Calculations on Ce-doped t-ZrO$_{2}$ (P42/nmc, 6.25% Ce on cation sites) (clamped to the polar phase's (111) plane at -2% biaxial strain, in its own lowest orientation, one quasi-random Zr30Ce2O64 cell) with r2SCAN (remark: the same calculation in r2SCAN+rVV10 missed its lab check; the tetragonal cell is distorted, and is tetragonal only on average; functionals disagree widely) yield a ⟨ε^S⟩, static relative permittivity of 23.5, a strain-clamped static relative permittivity normal to the film, c axis at about 55° to the normal of 20.6, a lowest principal low-frequency permittivity at constant strain, electronic plus ionic of 16.6, an intermediate principal static dielectric constant at constant strain of 21.5 and a largest principal static dielectric constant at fixed strain of 32.5.
Calculations on an ordered substitutional alloy with Ge occupying 1/8 of the Al sites in AlN (#186) (wurtzite structure, neutral Al7GeN8 cell of symmetry P3m1, in shear on (10-10) along [-12-10], other stresses relaxed) with r2SCAN (remark: run without spin, though a magnetic state lies lower at the highest stress) yield a volume strain ε$_{V}$ under 1.4% applied shear strain of -0.1 %, a volume strain ε$_{V}$ under 2.4% applied shear strain of -0.2 %, a volume strain ε$_{V}$ under 3.5% applied shear strain of -0.3 %, a volume strain ε$_{V}$ under 7% applied shear strain of -0.5 %, a volume strain ε$_{V}$ under 10.5% applied shear strain of -0.8 % and a volume strain ε$_{V}$ under 14% applied shear strain of -1.1 %.
With HSE06, we obtain for interstitial nitrogen in an a-HfO$_{2}$ stack contacted on both sides by TaN(001) electrodes, with an O excess of 4.8 nm⁻² (1.6 Å from the electrode's outer plane at interface 1, 8.0×10¹³ per cm²) (remark: one site in one model; another form of the defect shifts it differently; only its sign was checked against measurements) a ΔΦ$_{e}$, positive for increasing effective work function of 0.07 eV.
Calculations on off-center Cl on the Y site in Al$_{3}$Y (#194) with r²SCAN + defect scattering theory (remark: not checked against measurements; another form has nearly the same energy) yield a Tr(Δρ$_{0}$)/(3c) (c → 0) of 45.2 μΩ cm per at.%, a residual resistivity increase per at.% of defects along [100], dilute limit of 57.4 μΩ cm per at.% and a specific residual resistivity along the c axis (dilute limit) of 20.7 μΩ cm per at.%.
Calculations on gaseous CoCl2(py) (name: dichloro(pyridine)cobalt) with PBE0-D3(BJ)//ωB97X-D3(BJ) (remark: not checked against measurements) yield an ionization energy without geometry relaxation of 8.96 eV, an adiabatic IE of 8.58 eV, an EA (vertical) of 1.34 eV, an adiabatic electron affinity of 1.39 eV and a VDE of the anion of 1.53 eV.
Calculations on NiI adsorbed on Ni/Si-terminated NiSi(010) (axes b < a < c) with rev-vdW-DF2 yield a net charge of the adsorbed species by Bader analysis of -0.53 e, an adsorbate-induced work function change, one adsorbate per 1.16 nm² of -0.04 eV and an upper end of the adsorbate's harmonic vibrational spectrum of 266 1/cm.
With one-shot HSE06 on r²SCAN+rVV10 orbitals and geometries, we obtain for a t-Hf$_{0.5}$Zr$_{0.5}$O$_{2}$ (001) slab in vacuum (P42/nmc, 2 cation layers) (indexed on a 3.6 × 3.6 × 5.2 Å cell, Hf and Zr in alternate planes, bare, held to its symmetry) (remark: not checked against measurements) a total energy of the corresponding bulk phase relative to the bulk m-phase (P21/c) of 125.5 meV per cation.
With scalar-relativistic r²SCAN, we obtain for an isolated neutral P–Au atom pair (lowest electronic state found, classical scattering by the repulsive part of the potential, by centre-of-mass energy) (remark: not checked against measurements) a transport cross-section σ$_{tr}$ at E = 100 eV of 4.02 Å², a transport cross-section σ$_{tr}$ at E = 300 eV of 2.57 Å², a transport cross-section σ$_{tr}$ at E = 1000 eV of 1.37 Å² and a transport cross-section σ$_{tr}$ at E = 3000 eV of 0.697 Å².
With PBEsol (partly with r²SCAN force constants) + T-matrix and Boltzmann transport, we obtain for $\mathrm{Ta_{Ga}}$ in β-Ga$_{2}$O$_{3}$ (#12) (octahedral Ga site, charge +2, no free-carrier scattering, 1e20 defects/cm³, averaged over directions) (remark: the same calculation in r2SCAN missed its lab check on dopants that give free carriers; the defect's scattering is probably a little low) a κ$_{L}$ (300 K, boundary MFP 20 nm) of 4.78 W/m-K, a κ$_{L}$ (300 K, boundary MFP 100 nm) of 7.04 W/m-K and a κ$_{L}$ (300 K, boundary MFP 1000 nm) of 10.2 W/m-K.
With DD-r²SCAN, we obtain for Ir on Al's site in α-Al2O3 (R-3c) (net spin 2 μB at charge +2 and 1 μB at charge +1) an E(+/2+) - E$_{VBM}$ of 1.93 eV and an E$_{CBM}$ - E(+/2+) of 8.22 eV.
With r²SCAN-D4//PBE0-D3(BJ), we obtain for the gas-phase reaction SnMe3(NEtMe) → SnMe2(NEtMe) + Me a DH_298 (bond dissociation enthalpy) of 242.2 kJ mol⁻¹.
Calculations on the transition state of the gas-phase reaction Hf(CH3O)(MeCp)2(CH3) + cyclo[OSiH2OSiH2] → Hf(OSiH2OSiH2OCH3)(MeCp)2(CH3) (singlet path, step 2 of 2; second reactant: a molecular model of a siloxane ring of two Si; surface modeled: silica) with ωB97X-D3(BJ) yield a Si-O bond distance (bond that forms during the reaction) of 1.78 Å and a Mayer bond order (MBO) of the Si–O bond created during the reaction of 0.70.
With r2SCAN, we obtain for an In atom (neighbours O at 2.02, 2.07, 2.08 and 2.10 Å; nearest metal Zn at 3.20 Å; 4.49 Å from the defect) at an O vacancy holding one H (charge 0; as H on metal; the missing O was bonded to 1 In and 2 Zn; nearest metals Zn at 1.3 Å, Zn at 2.1 Å, In at 2.1 Å, Ga at 3.1 Å and Zn at 3.7 Å) in amorphous InGaZnO4 of low density (5.53 g/cm³) (remark: a learned potential made the glass; it may ionize in a larger cell; this form is never the stable one in HSE06) a s-channel spin population in the atom's projector augmented-wave sphere of 0.005 electrons, a n$_{p}$↑ − n$_{p}$↓ within the atomic PAW sphere of 0.001 electrons and a local d spin magnetization in the PAW sphere of 0.000 electrons.
With rev-vdW-DF2, we obtain for NH adsorbed on Ir(111) precovered with 5.8 NH per nm² (1.03 nm² cell) (remark: this method missed its lab check on clean surfaces) an energy of formation from NH$_{3}$(g) and H$_{2}$(g) of 0.66 eV and a change in E$_{ads}$ with respect to the pristine surface (positive = less strongly bound) of 0.88 eV.
With transition-state theory on HSE06-D3(BJ)//r²SCAN+rVV10, we obtain for the reaction C5H13O3Si* + H2O → C5H14O3Si + OH* at a full inhibitor layer of trimethoxy(propyl)silane (bound by Si(nPr)(OMe)3 + H* → SiC5H13O2* + CH4O; 1.6 per nm²) on amorphous Ta2O5 with 4.7 OH per nm² (1.27 nm² cell, gas at 10 Pa) (remark: r2SCAN+rVV10 missed its lab check on layers' densities and losses; one patch of a glass that a learned potential made; the slab has a lower form) an Arrhenius activation energy of the reaction from the adsorbed state at 250 °C of 1.12 eV, a log10 k$_{fwd}$ (k$_{fwd}$ in s⁻¹, adsorbed reactant) at 250 °C of 1.0, a log10 of the backward rate constant (s⁻¹) at 250 °C of 5.1, a k$_{B}$ T² d ln k$_{des}$/dT for the gaseous product at 250 °C of 1.62 eV, a log10 of the first-order rate constant for desorption of the gaseous product in s⁻¹ at 250 °C of 4.4 and a log10 γ (γ = reaction probability per collision) at 250 °C of -11.4.
With DD-PBE0 on r²SCAN geometries, we obtain for calcium interstitial in amorphous InGaZnO$_{4}$ (Fermi level at mid-gap) (remark: not checked against measurements; a learned potential made the glass) a lowest-energy charge state of 2 e.
Calculations on m-phase HfO$_{2}$ (P21/c) containing lanthanum at 6.25% and niobium at 6.25% of all cations (clamped to the polar phase's (001) plane at -2% biaxial strain, in its own lowest orientation, one quasi-random Hf28La2Nb2O64 cell) with r²SCAN+rVV10 yield an average dynamical charge of La, Born (transverse) of 4.36 e, an average dynamical charge of Hf, Born (transverse) of 5.19 e, an average dynamical charge of Nb, Born (transverse) of 6.21 e and an average dynamical charge of O, Born (transverse) of -2.60 e.
With r2SCAN, we obtain for an In atom (neighbours O at 2.05, 2.13, 2.15, 2.17 and 2.23 Å; nearest metal Ga at 2.89 Å; 2.36 Å from the defect) at an O vacancy (charge +1; the missing O was bonded to 3 In and 1 Ga; nearest metals Ga at 1.8 Å, In at 2.4 Å, In at 2.4 Å, In at 2.5 Å and Ga at 3.6 Å) in amorphous In-Ga-Zn-O (In:Ga:Zn = 2:1:2) (remark: not checked against measurements; a learned potential made the glass; this method's Ga and In couplings were 30 to 70% too small in two measured radicals; the isotropic part lacks core polarization; this form is never the stable one in HSE06) a Fermi contact term for ¹¹⁵In of 59.4 MHz, a principal hyperfine parameter A$_{ii}$ of ¹¹⁵In (smallest in magnitude) of 54.8 MHz, an intermediate-magnitude principal value of the ¹¹⁵In hyperfine tensor of 56.0 MHz and a principal value of A(¹¹⁵In) with the largest magnitude of 67.3 MHz.
Calculations on Co-covered CoSi$_{2}$(111) surface with Si termination (atomic Co adlayer) (1.12 nm² cell) with RPBE//rev-vdW-DF2 (remark: not checked against measurements; the surface itself rearranges; at best metastable in rev-vdW-DF2; lies above a mixture of thinner and denser layers in rev-vdW-DF2) yield a ΔE$_{f}$ per adsorbate at 21.5 nm^-2 vs. Co(s), mean of 0.26 eV.
Calculations on neutral loss of NH$_{2}$ on electron ionization of gaseous Ge(NH$_{2}$)$_{4}$ (products: Ge(NH$_{2}$)$_{3}$⁺ + NH$_{2}$ + 2 e⁻) with PBE0-D3(BJ)//ωB97X-D3(BJ) (remark: not checked against measurements) yield a thermochemical reaction threshold ΔE(0 K) of 9.69 eV.
With optB88-vdW//r²SCAN+rVV10, we obtain for the reaction O-H* + butanal → O-(butanal·H)* on a-WO$_{3}$ with 4.1 OH/nm² (W native oxide model) (1.46 nm² cell) (remark: not checked against measurements; one patch of a glass that a learned potential made) a reaction energy before product desorption, relative to the separated reactants of -0.77 eV.
Calculations on the SnH + Br⁻ channel of DEA to gaseous SnHBr with r²SCAN-D4//ωB97X-D3(BJ) (remark: not checked against measurements) yield a thermochemical reaction threshold ΔE(0 K) of 0.06 eV.
Calculations on a freestanding (001)-oriented HfO$_{2}$ thin film 6 cation layers thick, cut from the ferroelectric orthorhombic Pca2_1 phase (polar axis c, 1×2 cell, with 3 × (F⁻ added on the positive face and O replaced by F on the negative face) per 52 Å² cell) with r²SCAN+rVV10 (remark: not checked against measurements; includes the effect of the field from its faces' net charge; it may have no barrier to the lower form; rough, as the bare film leaves this phase; only metastable) yield an energy of reaction of HF with the clean slab to give surface charges and H$_{2}$O, per charge pair (negative if downhill) of -2.450 eV.
Calculations on Si on N's site in wurtzite GaN (P63mc) (net spin 1 μB at charge +2 and 2 μB at charge +1, in a metastable form at charge +2) with HSE06 (remark: one charge is never the lowest (negative U); the same atoms are lower as another defect) yield a mass-weighted structural difference ΔQ = (Σ m$_{i}$ ΔR_i²)^½ between charge states +2 and +1 of 1.73 amu^½ Å and a max. atomic displacement, +2/+1 of 0.14 Å.